Calculated properties

| crystal | system | functional | remark | result |
|---|---|---|---|---|
| amorphous InGaZnO4 of low density (5.53 g/cm³) | Ga atom (neighbours O at 1.81, 1.82 and 1.85 Å; nearest metal Zn at 3.15 Å; 1.86 Å from the defect) with the most spin in its sphere at an O vacancy (charge +1; the missing O was bonded to 1 In, 1 Ga and 1 Zn; nearest metals Ga at 1.9 Å, In at 2.1 Å, Zn at 2.7 Å, Zn at 2.8 Å and Zn at 3.4 Å) | LAK on r²SCAN geometries | not checked against measurements; a learned potential made the glass; it may ionize in a larger cell; the isotropic part lacks core polarization; this form is never the stable one in HSE06 | Fermi contact term of the ⁶⁹Ga nucleus 1041 MHz; smallest-magnitude principal component of the ⁶⁹Ga HFC tensor 990 MHz; principal value of A(⁶⁹Ga) with the second-largest magnitude 993 MHz; principal ⁶⁹Ga hyperfine coupling constant of largest magnitude 1139 MHz |
| amorphous Ga₂O₃ (a-Ga₂O₃) | metal with the most spin at an O vacancy (charge +1) | r²SCAN | not checked against measurements; a learned potential made the glass; this method's Ga and In couplings were 30 to 70% too small in two measured radicals; the isotropic part lacks core polarization; such forms are almost never the stable ones; some sites may ionize in a larger cell; some sites aren't minima in HSE06 | isotropic ⁶⁹Ga hyperfine coupling (mean over 35 sites where that is Ga) 2701 MHz; isotropic ⁶⁹Ga hyperfine coupling (lowest of 35 sites where that is Ga) 1145 MHz; isotropic ⁶⁹Ga hyperfine coupling (highest of 35 sites where that is Ga) 5207 MHz; scatter (1σ) of the isotropic ⁶⁹Ga hyperfine coupling (over 35 sites where that is Ga) 1015 MHz; isotropic ⁶⁹Ga hyperfine coupling (mean over the 26 sites where it's bonded to 3 O) 2955 MHz; isotropic ⁶⁹Ga hyperfine coupling (mean over the 8 sites where it's bonded to 4 O) 2002 MHz |